{"formula": "bare diamond(100)(2×1) in the symmetric-dimer configuration", "case": "etch step CF4(g) → CF3 (on 1 C) + F (on 1 C) (CF4 breaking its C-F bond), cell area 1.01 nm²", "xc": "r2SCAN+rVV10", "remark": "r2SCAN+rVV10's magnetism here may be an artefact; charges from the smooth valence density", "transition-state Bader charge q of the reacting fluorine atom [e]": -0.53}